Crystal	Space group	Theory	Result
K₂Cd₃O₄	C2/c	r2SCAN	field gradient Vzz (K) 1.92 ×10²¹ V/m²; field gradient's asymmetry (K) 0.57; quadrupole coupling size (K) 2.81 MHz; highest NQR line (K) 1.48 MHz
tialite (Al₂TiO₅)	-	r2SCAN	field gradient Vzz (Al) 1.89 ×10²¹ V/m²; field gradient's asymmetry (Al) 0.69; quadrupole coupling size (Al) 6.68 MHz; highest NQR line (Al) 1.86 MHz; field gradient Vzz (Ti) 1.87 ×10²¹ V/m²; field gradient's asymmetry (Ti) 0.47
Mg₂AgAl	Cmcm	r2SCAN	field gradient Vzz (Mg) -0.76 ×10²¹ V/m²; field gradient's asymmetry (Mg) 0.53; quadrupole coupling size (Mg) 3.64 MHz; highest NQR line (Mg) 1.04 MHz; field gradient Vzz (Ag) 1.06 ×10²¹ V/m²; field gradient's asymmetry (Ag) 0.48
V₄WRu	Cmmm	r2SCAN	field gradient Vzz (W) -11.7 ×10²¹ V/m²; field gradient's asymmetry (W) 0.08; field gradient Vzz (Ru) 2.34 ×10²¹ V/m²; field gradient's asymmetry (Ru) 0.72; quadrupole coupling size (Ru) 26.0 MHz; highest NQR line (Ru) 7.21 MHz
CaSnSe₂F	P4/nmm	r²SCAN+rVV10	field gradient Vzz (Ca) 1.27 ×10²¹ V/m²; field gradient's asymmetry (Ca) 0.00; quadrupole coupling size (Ca) 1.26 MHz; highest NQR line (Ca) 0.269 MHz; field gradient Vzz (Sn) -13.6 ×10²¹ V/m²; field gradient's asymmetry (Sn) 0.00
Ni₄InSb₁₂	Im-3	r2SCAN	field gradient Vzz (Ni) -1.50 ×10²¹ V/m²; field gradient's asymmetry (Ni) 0.00; quadrupole coupling size (Ni) 5.89 MHz; highest NQR line (Ni) 2.94 MHz; field gradient Vzz (In) 0.00 ×10²¹ V/m²; field gradient Vzz (Sb) -10.3 ×10²¹ V/m²
NaHgReO₄	Cmcm	r²SCAN+rVV10	field gradient Vzz (Na) -1.08 ×10²¹ V/m²; field gradient's asymmetry (Na) 0.97; quadrupole coupling size (Na) 2.72 MHz; highest NQR line (Na) 1.56 MHz; field gradient Vzz (Re) 7.50 ×10²¹ V/m²; field gradient's asymmetry (Re) 0.86
SmBi₂O₄I	P4/mmm	r2SCAN	field gradient Vzz (Bi) -18.8 ×10²¹ V/m²; field gradient's asymmetry (Bi) 0.00; quadrupole coupling size (Bi) 192 MHz; highest NQR line (Bi) 32.0 MHz; field gradient Vzz (O) 7.18 ×10²¹ V/m²; field gradient's asymmetry (O) 0.81
NbV₆Mo	Amm2	r2SCAN	field gradient Vzz (Nb) 3.12 ×10²¹ V/m²; field gradient's asymmetry (Nb) 0.43; quadrupole coupling size (Nb) 24.2 MHz; highest NQR line (Nb) 3.97 MHz; field gradient Vzz (Mo) -1.24 ×10²¹ V/m²; field gradient's asymmetry (Mo) 0.27
Ag6TaF12	R-3	r2SCAN	field gradient Vzz (Ag) -5.29 ×10²¹ V/m²; field gradient's asymmetry (Ag) 0.88; field gradient Vzz (Ta) 1.71 ×10²¹ V/m²; field gradient's asymmetry (Ta) 0.00; quadrupole coupling size (Ta) 131 MHz; highest NQR line (Ta) 28.0 MHz
YAu6Zn6	P6/mmm	r2SCAN	field gradient Vzz (Y) 2.70 ×10²¹ V/m²; field gradient's asymmetry (Y) 0.00; field gradient Vzz (Zn) 2.32 ×10²¹ V/m²; field gradient's asymmetry (Zn) 0.73; quadrupole coupling size (Zn) 6.86 MHz; highest NQR line (Zn) 1.90 MHz
CrRh	Pmma	r2SCAN	field gradient Vzz (Cr) 1.62 ×10²¹ V/m²; field gradient's asymmetry (Cr) 0.18; quadrupole coupling size (Cr) 5.88 MHz; highest NQR line (Cr) 2.96 MHz; field gradient Vzz (Rh) -3.07 ×10²¹ V/m²; field gradient's asymmetry (Rh) 0.33